Computed values

- Al5InGa2Sb2As6 in Pm, monoclinic, under uniaxial strain of -1% in the [010] direction: HSEsol theoretical direct band gap 1.345 eV
- Li4InVO6 in Cm, -0.5% biaxial strain in the (001) plane: DFT-PBE theoretical direct band gap 2.545 eV
- tellurium trioxide (TeO3) in R-3c, rhombohedral, (0001) plane strained biaxially by -3%: DFT-r2SCAN theoretical direct band gap 1.839 eV
- Zn2SSe in P3m1, trigonal: WC theoretical direct band gap 1.364 eV
- AgInSeS in I2_12_12_1, orthorhombic, (010) plane strained biaxially by +1%: HSE06@PBE theoretical direct band gap 1.040 eV
- LaZnPO in P4/nmm, tetragonal: r2SCAN0 theoretical direct band gap 2.388 eV; vs expt.: band gap 1.5 eV (approximate)
- HfPbSi2O8 in I-4m2, tetragonal: TASK theoretical direct band gap 2.360 eV
- ScGe2SbTe5 in P3m1, trigonal, under uniaxial strain of +1.6% in the [1-100] direction: LDA (VWN) theoretical direct band gap 0.404 eV
- Cs2CuInCl6 in P-3m1, trigonal: DFT-r2SCAN theoretical direct band gap 1.449 eV
- β-platinum dioxide: AM05 theoretical direct band gap 0.781 eV
- Hf4Sn2SiGeO16 in P-4m2, tetragonal, under uniaxial strain of +0.8% in the [110] direction: BLYP theoretical direct band gap 3.446 eV
- GaSc3O6 in R3, rhombohedral, (0001) plane strained biaxially by +1%: DFT-HSE06 theoretical direct band gap 6.148 eV
- Si2AsP, 2D sheet, biaxial in-plane strain ε = +1%: GLLB-SC theoretical direct band gap 2.942 eV
- SiGe in P3m1, +1.5% uniaxial strain along [0001], other dimensions held: GFN1-xTB (tight binding) theoretical direct band gap 0.721 eV
- cadmium sulfide (CdS), 2D sheet: DFT-PBEsol theoretical direct band gap 2.165 eV
- InGaAl2P4 in Pm: GLLB-SC theoretical direct band gap 2.539 eV